Calculated properties

GeSi2N4 [P2_1/m], (0 1 0)-oriented surface, film 5.9 angstroms in thickness; GGA-PBE; CBM depth below vacuum: 4.53 eV